Computed values

bilayer HfNI / r²SCAN+rVV10 (remark: this method failed a lab check: normal stiffness) / interlayer normal stiffness: 51.2 GPa/nm